Computed values

| Crystal | Space group | Functional | Remark | Energy of mixing from Fe and Ni in the Im-3m structure [meV/atom] |
|---|---|---|---|---|
| Fe3Ni | Fm-3m | r²SCAN | doubtful: the cell and its end members may not have kept one structure | -60.74 |